DFT results

SiCl-covered Pt(111), 1.29 nm² cell / optB88-vdW//rev-vdW-DF2 / ΔE_f per adsorbate at θ = 0.8 nm⁻² (ref. SiH4(g), HCl(g), H2(g)): -3.18 eV / ΔE_f per adsorbate at θ = 3.1 nm⁻² (ref. SiH4(g), HCl(g), H2(g)): -3.07 eV / ΔE_f per adsorbate at θ = 6.2 nm⁻² (ref. SiH4(g), HCl(g), H2(g)): -2.97 eV / ΔE_f per adsorbate at θ = 7.0 nm⁻² (ref. SiH4(g), HCl(g), H2(g)): -2.89 eV